## Nb2Ir2SnGe (Pm), 119Sn nuclear gamma resonance (NGR) spectrum
r²SCAN results
⟨δ⟩ relative to CaSnO3 or SnO2: 1.38 mm/s

## CsAgPdCl6 (P312)
r²SCAN+rVV10 results
energy separation between the two highest valence bands: 0.00 eV

## CuIrS2 (R-3m)
r²SCAN results
d_NN(Cu–S): 2.14 angstrom
d_NN(Ir–S): 2.38 angstrom

## Mg4PtAu (P4/mmm)
r²SCAN results
C11: 93.7 GPa
C12: 59.1 GPa
C13: 48.9 GPa
C33: 99.1 GPa
C44: 18.1 GPa
C66: 26.2 GPa

## C20H20N2NiO10 (P-1)
r²SCAN+rVV10 shifted to the HSE06 gap results
direct-transition absorption onset at α = 1 × 10⁴ cm⁻¹: 3.72 eV
theoretical energy difference ΔE (absorption onset minus band gap): 0.05 eV
direct-transition absorption onset at α = 10 × 10⁴ cm⁻¹: 4.00 eV
absorption coefficient at 589 nm from direct transitions: 0.00 per μm
ideal solar cell efficiency η (thickness L = 0.5 μm, direct absorption): 0.5 %

## Ta2MnRu (Fm-3m)
r²SCAN results
interband part of Im ε(ω) at a photon energy of 0.5 eV: 60
interband part of Im ε(ω) at a photon energy of 0.75 eV: 31
interband part of Im ε(ω) at a photon energy of 1 eV: 21
interband part of Im ε(ω) at a photon energy of 1.25 eV: 16
interband part of Im ε(ω) at a photon energy of 1.5 eV: 17
interband part of Im ε(ω) at a photon energy of 2 eV: 28

## La2IrPdGe4 (Amm2)
r²SCAN results
Bader volume averaged over La sites: 22.2 Å³
Bader volume averaged over Ir sites: 22.9 Å³
Bader volume averaged over Pd sites: 20.3 Å³
Bader volume averaged over Ge sites: 20.1 Å³

## LaICl2 (P21/m)
r²SCAN+rVV10 results
electric field gradient V_zz at La: 3.61 ×10²¹ V/m²
quadrupole asymmetry parameter for lanthanum: 0.69
size of the La NMR quadrupolar coupling C_Q: 18.0 MHz
frequency of the uppermost La NQR line: 3.66 MHz
electric field gradient V_zz at I: -8.19 ×10²¹ V/m²
quadrupole asymmetry parameter for iodine: 0.94